Simulation summary

[DFT (r2SCAN)] Cs2NaTlF6 (Fm-3m), Na_i (q = 0), 40-atom cell, μi = μi(pure element): energy of formation = -0.04 eV
[DFT (r2SCAN)] vanadium(V) oxide (Fdd2), H_i (q = 0), 28-site supercell, μ_O at the O-rich limit: energy of formation = -0.23 eV
[DFT (r2SCAN)] ordered Cs0.5K0.5ZnAs (P-3m1), V_Zn (q = 0), 24-atom cell, μi = μi(pure element) (remark: doubtful): energy of formation = 2.00 eV
[vdW-DF-cx] LiAgCl2 (I-42d), V_Cl (q = 0), 32-atom cell, μi = μi(pure element) (remark: doubtful: it includes the strain energy of another functional's geometry): energy of formation = 3.52 eV
[DFT (PBEsol)] Pt5PdGe2Si (Cm), V_Pt (q = 0) (site 1 of 3), 27-atom cell, μi = μi(pure element): energy of formation = 0.44 eV
[hybrid DFT (HSE06)] Y2TeSe (P4mm), neutral Y vacancy (next to 4 Se and 2 Te), 32-atom cell, from the pure elements (remark: doubtful: it includes the strain energy of another functional's geometry): energy of formation = 1.08 eV
[hybrid DFT (HSE06)] MgLa14Bi (P4/mmm), V_La (q = 0) (site 4 of 5), 32-atom cell, μi = μi(pure element) (remark: doubtful: it includes the strain energy of another functional's geometry): energy of formation = 1.49 eV
[DFT (LDA)] Ga3Al3P5Sb (P3m1), neutral P vacancy (site 1 of 5), 36-atom cell, from the pure elements (remark: doubtful: it includes the strain energy of another functional's geometry): energy of formation = 4.11 eV
[HSE06+D3(BJ)] Bi2Sb4Se4Te5 (P1), V_Te (q = 0) (site 2 of 5), 30-atom cell, μi = μi(pure element) (remark: doubtful: it includes the strain energy of another functional's geometry): energy of formation = 2.15 eV
[MACE-MPA-0 (machine-learned potential)] Y2PdGa7 (P-4m2), V_Y (q = 0), 30-atom cell, μi = μi(pure element): energy of formation = 2.77 eV
[DFT (PBEsol)] Y4Pd3Cu (Pmm2), neutral Cu-on-Y antisite (next to 2 Cu and 5 Pd), 32-atom cell, from the pure elements: energy of formation = 2.16 eV
[hybrid DFT (HSE06)] WMo3S4Te4 (Pmm2), neutral Te vacancy (next to 3 Mo), 24-atom cell, from the pure elements (remark: doubtful: it includes the strain energy of another functional's geometry): energy of formation = 2.80 eV